1. Mn₂GeBr₆ (space group P3̄1c): revM06 (remark: doubtful: it includes the strain energy of another functional's geometry) energy relative to the P-31m order with 67% unlike pairs -1.547 meV/atom